Crystal	System	Functional	Remark	Stable charge state for E<sub>F</sub> from E<sub>V</sub> to E<sub>C</sub> in In<sub>0.5</sub>Ga<sub>0.5</sub>As [e]
near-interface V_Ga at the Al<sub>2</sub>O<sub>3</sub>/In<sub>0.5</sub>Ga<sub>0.5</sub>As(001) interface, As-terminated	8.3 Å deep in In<sub>0.5</sub>Ga<sub>0.5</sub>As, measured from interface 1 (upper As-terminated (001) face of In<sub>0.5</sub>Ga<sub>0.5</sub>As against Al<sub>2</sub>O<sub>3</sub>), 4 As neighbours	HSE06 hybrid DFT	one site in one model; shallow levels aren't counted; the defect moves or rebonds away from this site	1